Computed values

reconstructed a-SiO2 surface with F, one impact of a neutral 50 eV Ar atom, normally incident, aimed 0.56 Å from F at depth 1.4 Å and 0.92 Å from Si at depth 2.3 Å, substrate temperature 0 K, depths relative to the highest substrate atom, negative above it / r²SCAN molecular dynamics (remark: one trajectory, not a mean; a learned potential made the glass) / potential energy gained by the system at time 0.8 fs: -0.02 eV / potential energy gained by the system at time 5 fs: 0.14 eV / potential energy gained by the system at time 9.2 fs: 2.02 eV / potential energy gained by the system at time 13.7 fs: 12.19 eV / potential energy gained by the system at time 15.7 fs: 15.85 eV / potential energy gained by the system at time 19.9 fs: 10.21 eV
amorphous phase of In-Ga-Zn-O with 5:1:6 cation stoichiometry, O atom (bonded to 2 In and 1 Ga; 3.74 Å from the defect) at an O vacancy holding one H (charge -1; as H on metal; the missing O was bonded to 4 In; nearest metals In at 1.5 Å, In at 2.1 Å, In at 2.2 Å, In at 2.5 Å and Zn at 3.7 Å) / LAK on r²SCAN geometries (remark: such values missed their lab check; a learned potential made the glass; it may ionize in a larger cell; metals trap two of the electrons, and in HSE06 such forms are almost never as stable as charge +1) / ¹⁷O C_Q: 3.91 MHz
elementary step Ta(N(CH3)2)4(NH3)(ads) → Ta(N(CH3)2)4(NH2)(ads) + H(ads) on N-terminated ε-TaN(10-11) / optB88-vdW//rev-vdW-DF2 (remark: the same calculation in rev-vdW-DF2 missed its lab check) / energy barrier for the surface reaction from the adsorbed initial state: 0.50 eV
amorphous indium zinc oxide with an atomic In:Zn ratio of 1:3, O atom (bonded to 1 In and 3 Zn; 3.62 Å from the defect) at an O vacancy (charge +2; the missing O was bonded to 3 In and 1 Zn; nearest metals In at 2.0 Å, Zn at 2.3 Å, In at 2.4 Å, In at 2.7 Å and In at 3.5 Å) / LAK on r²SCAN geometries (remark: such values missed their lab check; a learned potential made the glass; includes a lasting rearrangement of the glass) / ¹⁷O C_Q: 4.07 MHz
ferroelectric orthorhombic HfO2, F–Zr complex (FO–ZrHf), lowest-energy configuration for each charge state / HSE06 (remark: the supercell may bias an open shell's anisotropy; not checked against measurements) / (+1/0) charge transition level above the VBM at -1.5% hydrostatic volume change: 5.368 eV / (+1/0) charge transition level above the VBM at +1.5% hydrostatic volume change: 5.265 eV / (+1/0) charge transition level above the VBM at -2% biaxial strain in the (001) plane: 5.336 eV / (+1/0) charge transition level above the VBM at +2% biaxial strain in the (001) plane: 5.279 eV / Fermi level above EV at which the stable charge state changes between +1 and 0, at -1% strain under uniaxial stress along [100]: 5.283 eV / Fermi level above EV at which the stable charge state changes between +1 and 0, at +1% strain under uniaxial stress along [100]: 5.342 eV
zircon-type HfSiO4, O-site F (FO), net spin moment: 1 μB for charge 0, 0 μB for charge -1 / HSE06 (remark: one charge is never the lowest (negative U); such barriers missed their lab check, and real ones can be far lower) / classical barrier for electron capture at charge state 0 (configuration-coordinate diagram): 0.06 eV / non-radiative electron-capture barrier by Marcus theory, starting from charge state 0: 0.05 eV / ΔEb for hole capture, q = -1 (classical, from potential energy curves along the configuration coordinate): 1.83 eV / Eb (Marcus), hole capture, q = -1: 1.09 eV
ordered Hf0.5Zr0.5O2 (Pc), F–Ga complex (FO–GaHf), polar orthorhombic phase, Hf and Zr in alternate (001) planes, charge +1, spin 1/2, on the O site with 2 Hf and 1 Zr at a mean 2.11 Å, about C1 symmetry, nucleus: Hf with 7 O at 2.01 to 2.40 Å, 2.4 Å from the atom with the most spin / PBEsol on HSE06 geometries (remark: a lower, rearranged state exists) / integrated spin magnetization in the atom's Voronoi volume: -0.008 electrons
gaseous Zr(CH2tBu)Cl3, name: trichloro(neopentyl)zirconium / G0W0@ωB97X-D3(BJ)//ωB97X-D3(BJ) (remark: not checked against measurements) / binding energy of occupied level 1 counted down from the HOMO, degenerate levels counted once: 9.8 eV / binding energy of occupied level 2 counted down from the HOMO, degenerate levels counted once: 11.7 eV / binding energy of occupied level 3 counted down from the HOMO, degenerate levels counted once: 11.9 eV / binding energy of occupied level 4 counted down from the HOMO, degenerate levels counted once: 12.2 eV / binding energy of occupied level 5 counted down from the HOMO, degenerate levels counted once: 12.6 eV / binding energy of occupied level 6 counted down from the HOMO, degenerate levels counted once: 13.2 eV
interstitial S beneath the Si-terminated (10-11) surface of hexagonal MoSi2, 1.4 × 10¹⁴ S atoms/cm², most stable position in the 2.15–4.3 Å depth range / rev-vdW-DF2 (remark: metastable, as a structure with a displaced host atom lies over 1 eV lower) / height of S relative to the top atomic plane of the clean surface: -4.16 Å / shortest S–Si distance: 2.07 Å / shortest S–Mo distance: 2.18 Å / AIM atomic charge q_S: -1.31 e
α-Al2O3 (R-3c), C–vacancy complex (CAl–VAl), lowest-energy configuration for each charge state / r²SCAN (remark: not checked against measurements) / relaxation volume ΔV_rel of the -2 charge state, Fermi energy at the valence band edge: 5.9 Å³ / relaxation volume ΔV_rel of the -2 charge state, Fermi energy at the conduction band edge: -10.0 Å³ / slope of defect formation energy vs. (001) biaxial tensile strain, charge state -2, Fermi level at VBM: -169 meV/% / formation energy strain slope, uniaxial tension ∥ [100], q = -2, EF − E_VBM = 0: -60 meV/%
wurtzite AlN (P6_3mc), Y–vacancy complex (YAl–VAl), charge 0, spin 3/2, about Cs symmetry, nucleus: Al with 4 N at 1.87 to 1.88 Å, 1.88 Å from the atom with the most spin, mean of 2 alike / DD-PBE0 on HSE06 geometries / integrated spin magnetization in the atom's Voronoi volume: 0.001 electrons
Ta monomer at an A step (square microfacet) on Ir(111) / transition-state theory on RPBE with r²SCAN+rVV10's prefactor (remark: the same calculation in r2SCAN+rVV10 missed its lab check on barriers; the prefactor is assumed, and may be tenfold off) / Γex per path for step descent at 25 °C: 220 s⁻¹ / Γex per path for step descent at 100 °C: 23000 s⁻¹ / Γex per path for step descent at 250 °C: 4.7e+06 s⁻¹ / Γex per path for step descent at 400 °C: 9e+07 s⁻¹
Si(111) with a full layer of H, one on each top Si atom, etch step OH(g) → OH (on its neighbour Si and a further Si), with the surface's Si-Si parted (the first reaction of OH• near the Si-Si back bond of (*Si)2Si(OH)2; once the site has reacted with 1 H2O), 1.15 nm^2 surface supercell / HSE06-D3(BJ)//r²SCAN+rVV10 (remark: not checked against measurements; its electronic state is in doubt) / E(product) − E(separated reactants): -1.68 eV
Mo dopant at the coincidence-site-lattice interface between Rh(111) and two stacked graphene sheets, one solute in every 0.81 nm², 13:16 surface cells coincident, 13.9° twist, graphene lattice strained by -1.6% and -1.6% / r²SCAN+rVV10 (remark: not checked against measurements; an idealized interface, with no sites tried inside the graphene; the host has moments that may be an artifact) / free-surface segregation energy from a substitutional site in bulk Rh (negative if bound) (solute on the graphene fracture surface): 6.70 eV
monoclinic ZrO2, C–Ga complex (CO–GaZr), charge 0, spin 1/2, on the O site with 3 Zr at a mean 2.09 Å, about C1 symmetry, nucleus: Ga with 3 O at 1.86 to 1.99 Å and 1 C at 1.92 Å, part of the defect, 1.92 Å from the atom with the most spin / HSE06 (remark: this charge is never the stable one; the isotropic part lacks core polarization) / gallium-69 hyperfine parameter along the principal axis of weakest coupling: -133 MHz / ⁶⁹Ga A-tensor eigenvalue of intermediate magnitude: -151 MHz / largest-magnitude principal value of the ⁶⁹Ga hyperfine tensor: -152 MHz
crystalline GaAs (F-43m) containing 6.25 Y_Ga impurities per hundred Ga sites (1.4×10²¹ cm⁻³), periodically repeated neutral dopants, lattice constants fixed at the undoped r2SCAN values, no SOC / LAK on r²SCAN geometries (remark: not checked against measurements) / mean energy of the lowest Y d level in the conduction band above the valence band edge: 2.60 eV / low-energy edge of the lowest yttrium d level in the conduction band above the valence-band edge: 2.03 eV / top of the lowest Y d level in the conduction band above the valence band edge: 3.27 eV / occupancy of the lowest Y d level in the conduction band: 0.0 % / localization on Y of the lowest Y d level in the CB: 39 %